orthorhombic Mo₂BC (Cmcm, No. 63), compare: mixture
functional: PBE against the same mixture
energy in PBE above the mixture of its competing phases: 50 meV per atom

cubic LiPtAl₂ (Fm3̄m, No. 225), compare: mixture
functional: PBE against the same mixture
energy in PBE above the mixture of its competing phases: -19 meV per atom

monoclinic BaCu₂Sn₂ (C2/m, No. 12), compare: mixture
functional: PBE against the same mixture
energy in PBE above the mixture of its competing phases: 5 meV per atom

cubic DyPd₂Bi (Fm3̄m, No. 225), compare: mixture
functional: PBE against the same mixture
energy in PBE above the mixture of its competing phases: 79 meV per atom

rhombohedral NaCo(CO₃)₂ (R3̄, No. 148), compare: mixture
functional: PBE against the same mixture
energy in PBE above the mixture of its competing phases: 16 meV per atom

Ti3B2C2 (R-3m), compare: mixture
functional: PBE against the same mixture
energy in PBE above the mixture of its competing phases: 6 meV per atom

Ni₃In₂Se₂ shandite, compare: mixture
functional: PBE against the same mixture
energy in PBE above the mixture of its competing phases: -14 meV per atom

rhombohedral BaGe(BO₃)₂ (R3̄, No. 148), compare: mixture
functional: PBE against the same mixture
energy in PBE above the mixture of its competing phases: 34 meV per atom

orthorhombic Mg₃Cu₂Sn₃ (Imm2, No. 44), compare: mixture
functional: PBE against the same mixture
energy in PBE above the mixture of its competing phases: 61 meV per atom

orthorhombic BaCaPt (Pnma, No. 62), compare: mixture
functional: PBE against the same mixture
energy in PBE above the mixture of its competing phases: 22 meV per atom